DFT results

OH-terminated α-cristobalite SiO2(101) bearing 4.9 single Si–OH groups per square nanometer, C atom (in a molecule with no bond to the surface; bonded to 3 H and N; one of 3 alike) of intact adsorbed AlH3(NMe3), θ = 0.61 nm⁻²
functional: PBEsol ΔSCF on r2SCAN+rVV10 geometries
remark: not checked against measurements
core-level C 1s binding-energy shift (relative to C bonded to 3 H and N in gaseous AlH3(NMe3)): -0.06 eV

aminated monoclinic HfO2(001) slab with 3.8 NH2 and 3.8 OH per nm², both in bridge sites, C atom (in C7H5CoO2; bonded to H, 2 C and Co; one of 5 alike) of reacted CoCp(CO)2 (turned into C7H7CoNO2 (with NH2 from the slab, on Hf)), θ = 0.95 nm⁻²
functional: HSE06 ΔSCF on r2SCAN+rVV10 geometries
remark: not checked against measurements; the surface is metastable, as it has a lower form; other products may be lower; less sure, as electrons probably drifted into a level that the hole pulls down
core-level C 1s binding-energy shift (relative to C bonded to H, 2 C and Co in gaseous CoCp(CO)2): -1.71 eV